First-principles data

r2SCAN+D3(BJ) run on Ga2STe (P-3m1), P-3m1-ordered, unlike-pair fraction 17% finished: formation energy = -0.54 eV/atom